Calculated properties

r²SCAN predicts that cubic Ce6Mg23As in Fm-3m, No. 225 has a unscreened plasma energy of free electrons of 1.98 eV, a lowest plasmon of 10.99 eV, a plasmonic quality −ε1/ε2 at 633 nm of 0.43, a sunlight absorbed by an opaque piece of 34 %, a daylight through a 10 nm film of 26 % and a mean interband ε2 from 800 to 2500 nm of 54.
r²SCAN gives Zr6C5O in C2/m a unscreened plasma energy of free electrons of 4.81 eV, a lowest plasmon of 16.15 eV, a sunlight absorbed by an opaque piece of 55 %, a daylight through a 10 nm film of 46 %, a width of hyperbolic range of 0.00 eV and a mean interband ε2 from 800 to 2500 nm of 10.